a-InGaZnO4 (cooling rate 270 K/ps), O atom (bonded to 1 In and 2 Ga; 3.38 Å from the defect) at an O vacancy (charge +2; the missing O was bonded to 3 In and 1 Ga; nearest metals In at 2.2 Å, In at 2.3 Å, Ga at 2.3 Å, In at 2.7 Å and In at 3.4 Å) by r²SCAN (remark: such values missed their lab check; a learned potential made the glass; the structure isn't a minimum in HSE06) -> nuclear quadrupole coupling constant C_Q of ¹⁷O 5.75 MHz, quadrupole asymmetry parameter η 0.56
Nb adatom on free-standing graphene with a hexavacancy (one six-membered ring missing) whose 6 rim atoms are replaced by N, where it lands by r2SCAN+rVV10 (remark: this method missed its lab check) -> atom-to-midplane distance of the sheet 0.00 angstrom
WSi2 (C11b), (114)[1-10] symmetric tilt GB, B on Si site, one solute atom per 0.82 nm² by RPBE (remark: not checked against measurements) -> Rice-Wang change in cleavage work per impurity atom (negative when embrittling), impurity left in place on cleavage 0.47 eV
Ni(cyclo[CCHCHCHCH])Cp adsorbed on Ni-terminated δ-Ni2Si(100) (axes b < a < c) by RPBE//rev-vdW-DF2 (remark: the same calculation in rev-vdW-DF2 missed its lab check) -> reaction energy of formation from solid nickel, gaseous CH4 and gaseous H2 12.36 eV
aqueous half-reaction [CrF3(H2O)3] + e⁻ ⇌ [CrF3(H2O)2]⁻ + H2O by PBE0-D3(BJ)/SMD//B3LYP-D4 with 12 explicit outer waters (remark: the method's mean absolute error on like measurements is 0.19 V) -> standard reduction potential vs. SHE -0.77 V
Si, diffusion of the C_{Si}-V_{Si} complex, path: the lowest for long-range travel, charge 0 by r²SCAN (remark: a change of spin could lower the barrier; a rival form or path lies close; this method missed its lab check) -> migration barrier at a hydrostatic volumetric strain of -1.5% 2.639 eV, migration barrier at a hydrostatic volumetric strain of +1.5% 2.591 eV, Em at -2% biaxial (001) in-plane strain, most favourable orientation 2.692 eV, Em at +2% biaxial (001) in-plane strain, most favourable orientation 2.446 eV, migration energy at -1% strain under uniaxial stress along [110], most favorable orientation 2.728 eV, migration energy at +1% strain under uniaxial stress along [110], most favorable orientation 2.542 eV
AlH(CH3)2 adsorbed on Al-terminated θ-CuAl2(001) precovered with 2.2 acac per nm², 1.83 nm² cell, acac: acetylacetonate by rev-vdW-DF2 (remark: the surface itself rearranges; the layer rearranges into a lower form than its reference) -> minimum bond length from adsorbed-species aluminum to surface copper 2.52 angstrom, shortest aluminum-aluminum bond from adsorbate to surface 2.72 angstrom, minimum bond length from adsorbed-species carbon to surface aluminum 2.23 angstrom, minimum bond length from adsorbed-species hydrogen to surface aluminum 1.77 angstrom, maximum Al–C bond distance in the adsorbate 2.17 angstrom, d_Al–H of the adsorbed species 1.73 angstrom
shorted Hf0.5Zr0.5O2-based FeCAP (Pca21 phase, (111) orientation) with Ni(111) electrodes, 6 cation planes thick, ordered alloy, fcc Ni strained to fit the film, abrupt single-domain model, polarization counted from cubic fluorite by r2SCAN+rVV10 (remark: not checked against measurements) -> polarisation along the film normal at mid-thickness as a proportion of its bulk value 103 %
reaction 1/2 [RhCl(CO)2]2(g) + 1/2 H2(g) → Rh(s) + 2 CO(g) + HCl(g) by r2SCAN+rVV10//rev-vdW-DF2 (remark: this method missed its lab check, putting depositions too far uphill) -> reaction energy (electronic) 1.75 eV, free energy change of the reaction at 200 °C, 1 bar of each gas 0.28 eV, free energy change of the reaction at 300 °C, 1 bar of each gas 0.00 eV, free energy change of the reaction at 400 °C, 1 bar of each gas -0.28 eV
gaseous Re(NMe2)⁺, sextet, cation of: (dimethylamido)rhenium by ωB97M-V//ωB97X-D3(BJ) (remark: a ground state's spin is unsure) -> quartet-state electronic energy with respect to the sextet state -0.01 eV
MgO(100) (clean surface), C atom (in C3H9Si; bonded to 3 H and Si; one of 3 alike) of reacted SiMe3Cl (split into C3H9Si (on O) and Cl (on Mg)), coverage 0.71 per nm² by r2SCAN ΔSCF on r2SCAN+rVV10 geometries (remark: its lab check passed, but had no case like this; other products may be lower) -> C 1s binding energy (referenced to the vacuum level of the adsorbate-free surface, calibrated to one measured line) 288.69 eV
In2O3 in the amorphous state, In atom (bonded to 6 O at 2.06 to 2.34 Å), defect-free, quenched sample 3 by r2SCAN with semicore states (remark: such values missed their lab check, which had only other elements; a learned potential made the glass) -> ¹¹⁵In quadrupolar coupling constant C_Q 212 MHz
V2N [P-31m], H migration by the interstitial mechanism, no tunneling, in the slowest direction, along [001] by RPBE + harmonic transition-state theory on rescaled r2SCAN geometries and vibrations (remark: not checked against measurements; reaching this path from the most stable site may cost more) -> base-10 logarithm of the diffusivity D (m²/s) at 100 °C -23.0, base-10 logarithm of the diffusivity D (m²/s) at 400 °C -15.3, base-10 logarithm of the diffusivity D (m²/s) at 800 °C -11.8, effective activation energy of diffusivity, −kB d(ln D)/d(1/T), at 400 °C 1.26 eV, base-10 logarithm of the Arrhenius prefactor for diffusion in m²/s at 400 °C -5.9
hydrogenated amorphous silicon carbonitride (SiCN:H) with 21% H (modelled as Si46N32C26H28), one N2 molecule, at one cell's bottleneck, in a ring of 11 Si, 5 C and 6 N atoms, centred 1.77 Å from the nearest atom of the undisturbed glass, closest contact N to H 2.08 Å by rev-vdW-DF2 on r2SCAN+rVV10 geometries (remark: not checked against measurements; the glass is a bond-switching model; for the intact gas, which may also react with the glass; counted from a lower form of the glass; the top is approximate, as no saddle converged) -> diffusion energy barrier ΔE_diff (top of the easiest pathway through the glass, with the lowest-energy site as zero) 0.92 eV
charge-compensated W-doped polar orthorhombic Hf0.5Zr0.5O2 (Pca2_1) with W on 6.25% and vacancies on 3.12% of the cation sites, stress-free, one quasi-random Zr15Hf14W2O64 cell, single domain, axis 1 the long one and 3 along the polarization as counted from fluorite by r2SCAN+rVV10 (remark: not checked against measurements) -> stiffness coefficient C11 325 GPa, stiffness coefficient C22 358 GPa, stiffness coefficient C33 343 GPa, stiffness coefficient C23 115 GPa, stiffness coefficient C13 89 GPa, stiffness coefficient C12 125 GPa
step H2(ad) + Cl(ad) → HCl(ad) + H(ad) on the Si termination of IrSi(011) (axis convention b < a < c) by harmonic transition-state theory on optB88-vdW//rev-vdW-DF2 (remark: the same calculation in rev-vdW-DF2 missed its lab check on barriers) -> log10 of the forward rate constant in s⁻¹ at 200 °C, per site at unit coverages -0.5, log10 of the forward rate constant in s⁻¹ at 300 °C, per site at unit coverages 1.2, log10 of the forward rate constant in s⁻¹ at 400 °C, per site at unit coverages 2.4, log₁₀(k_−1/s⁻¹), reverse step, per site with θ = 1 for each reacting adsorbate, T = 300 °C 10.3
SiCl4 adsorption complex on hydroxylated α-Al2O3(0001) (5.1 terminal OH/nm², 5.1 bridging OH/nm²), coverage 0.73 per nm², intact by r2SCAN+rVV10 (remark: at best metastable, as a reacted form is lower in r2SCAN+rVV10) -> surface deformation energy 0.61 eV, adsorbate deformation energy 1.29 eV, interaction energy between the distorted adsorbate and distorted surface -2.31 eV, nonlocal dispersion component of E_ads -0.43 eV, change in zero-point energy upon adsorption 0.02 eV, highest harmonic vibrational frequency of the adsorbate 571 cm⁻¹
Lu-doped polar orthorhombic Hf0.5Zr0.5O2 (Pca2₁) with Lu on 12.5% of cation sites and charge-compensating vacancies on 3.12% of O sites, stress-free, one quasi-random Hf14Zr14Lu4O62 cell, lowest unconstrained path found for polarization reversal in 32 formula units by r2SCAN+rVV10 (remark: not checked against measurements) -> energy barrier to polarisation reversal, ΔEb 26.0 meV per formula unit
bare Mo(110) versus 4H-SiC(0001), with one OH on each top Si atom, initial uptake of MoCl5 after the inhibitor aniline (100 Pa; a full layer wherever it stays), precursor at 10 Pa by transition-state theory on rev-vdW-DF2//r2SCAN+rVV10 (no better than guessing on published processes) (remark: this method missed its lab check on sticking probabilities; first steps on ideal surfaces, not a film's selectivity; this approach missed its lab check on selectivity; uptake on hydroxylated SiC may be too high) -> lg of the uptake rate on Mo(110) relative to that on hydroxylated SiC, at 400 °C 5.3, lg of the uptake rate on Mo(110) relative to that on hydroxylated SiC, at 550 °C 4.6
sixth transition state in the aqueous cleavage of the Si-N bond of Si(NH2)2F-NHSiH3 (a cluster model of silicon nitride) by H2SO4, 3 further explicit waters, etchant at 1 mol/L, its parts already together, associative path; at this point: 3 H transfers by ωB97M-V/SMD//B3LYP-D4 -> Si-N Wiberg bond order (bond to the leaving group) 0.61, IAO-derived charge of the silicon center 1.78 e, q_IAO(leaving N) -1.14 e
CCHCHCC* → CHCHCC* + C* on Al/Ir-terminated IrAl(110) by harmonic transition-state theory on rev-vdW-DF2 (remark: this method missed its lab check on barriers; the barrier may be too low, as DFT didn't follow the whole path) -> lg(k_fwd/s⁻¹) at 200 °C -6.1, lg(k_fwd/s⁻¹) at 300 °C -2.7, lg(k_fwd/s⁻¹) at 400 °C -0.3, log₁₀(k_−1/s⁻¹), reverse step, per site with θ = 1 for each reacting adsorbate, T = 300 °C 4.8
ZrO2 in the amorphous state, reaction Zr-O + NH3 → Zr-NH2 + H-O of one molecule with one Zr-O bond, mean over 2 typical bonds by r2SCAN on r2SCAN+rVV10 geometries (remark: barely checked against measurements; a learned potential made the glass; probably about 0.2 eV too low, to judge by coupled cluster on molecules; the search is unsure in glasses with a metal; the molecule may have easier ways to react; at some sites the attacked bond doesn't fully break; at some sites it includes a lasting rearrangement of the glass) -> transition state energy ETS (referenced to the free gas and pristine glass) 3.01 eV
single water molecule incorporated molecularly or as two hydroxyl groups in amorphous indium gallium zinc oxide (In:Ga:Zn = 3:2:1), mean over sites beside voids, Fermi level at the conduction band minimum, against water vapour by HSE06 (relaxed in HSE06) (remark: a learned potential made the glass; not checked against measurements, and a related check on crystals missed; without dispersion) -> formation energy (charge 0, as two hydroxyls) -0.83 eV, formation energy (charge 0, as a whole molecule) -0.26 eV
B4C [Cm], interstitial Na by HSE (remark: this charge state isn't settled) -> nearest-neighbour Na–B distance, charge state -1 2.00 angstrom
LaAuAl [Pnma], r2SCAN structure, axes b < c < a by GGA-PBEsol -> (ρ₀λ)_a, constant mean free path 17.0 ×10⁻¹⁶ Ω m², ρλ along the b axis at constant λ 16.8 ×10⁻¹⁶ Ω m², ρλ along the c axis at constant λ 20.5 ×10⁻¹⁶ Ω m², resistivity × mean free path (constant MFP, based on direction-averaged conductivity) 18.0 ×10⁻¹⁶ Ω m²
ZnO, point defect Ge_{Zn}, charge +2, no free-carrier scattering, 1e20 defects/cm³ by HSE06 (partly with r2SCAN force constants) + T-matrix and Boltzmann transport (remark: the same calculation in r2SCAN missed its lab check on dopants that give free carriers) -> average mass-only phonon-defect scattering rate at 1.5 THz 0.011 ns⁻¹, average mass-only phonon-defect scattering rate at 2 THz 0.042 ns⁻¹, average mass-only phonon-defect scattering rate at 3 THz 0.64 ns⁻¹, average mass-only phonon-defect scattering rate at 4 THz 0.93 ns⁻¹
F_O in amorphous In-Zn oxide (In:Zn = 2:1), at an O site originally bonded to In at 2.13 Å, In at 2.17 Å, In at 2.18 Å, In at 2.24 Å by HSE (remark: a learned potential made the glass; not checked against measurements; one site in one model; in a larger cell the conduction band may take its electrons; includes a lasting rearrangement of the glass) -> transition level ε(+1/−1) measured down from the CBM -1.52 eV
gaseous MoOS, name: oxosulfidomolybdenum by ωB97M-V//ωB97X-D3(BJ) -> spin degeneracy of the electronic ground state 3
single Cu atom on freestanding 1H-phase MoSe2 monolayer with two Se vacancies on opposite faces at nearest sites, where it lands, in a periodic sheet of 79 atoms by r2SCAN+rVV10 -> HOMO level, with the atom-side vacuum level as zero -4.82 eV, LUMO energy relative to the vacuum level on the atom's side -4.26 eV
α-quartz SiO2 [P3221], S on O's site next to interstitial O, charge 0, C1 symmetry, local vibrational mode: the only one, mainly a stretch of Si-O, in a phonon gap by r²SCAN (remark: its lab check passed, but had no case like this) -> harmonic frequency ω 954 cm⁻¹, ¹⁸O-labelled mode wavenumber in the harmonic approximation (label replacing the ¹⁶O of the defect) 922 cm⁻¹, harmonic vibrational frequency with silicon-30 substituted for silicon-28 at a site 1.63 Å from the defect's oxygen atom 946 cm⁻¹
h-BN-like GaN with 8.33% Gd substitution on the cation sublattice, layers constrained to be planar, clamped to the wurtzite phase's (0001) plane at -1% biaxial strain, one quasi-random Ga44Gd4N48 cell by LDA (remark: the same calculation in HSE06 missed its lab check; 4f levels left out) -> calculated bandgap (counting any defect levels) 2.04 eV
isolated neutral He–Cu diatomic system, lowest electronic state found, head-on collision, by centre-of-mass energy by scalar-relativistic ωB97M-V (remark: not checked against measurements) -> classical turning point at 1000 eV 0.2231 angstrom, classical turning point at 3000 eV 0.1239 angstrom